DFT results

[DFT-r2SCAN] TiWC2 (space group R-3m), (10-14) surface: surface energy σ = 1.49 J/m²
[DFT-r2SCAN] umangite (Cu3Se2), (102) surface: surface energy σ = 0.42 J/m²
[DFT-r2SCAN] Ir2RuZn9 (space group I4/mmm), (118) surface: surface energy σ = 1.39 J/m²
[DFT-r2SCAN] Ga9Pt2Tm3 (space group Immm), (123) surface: surface energy σ = 1.18 J/m²